## Mn₃Co₃S₂O₄ (C2/m, monoclinic)
GGA-PBEsol results
remark: doubtful: the cell and its end members may not have kept one structure
mixing enthalpy with respect to P-3m1 MnCoS₂ and P-3m1 MnCoO₂: 43.62 meV/atom